crystal; symmetry; theory; magnetic moment [μB per atom]
cubic Cs1 Fe1 O2; Fd-3m, #227; r2SCAN+U; 0.00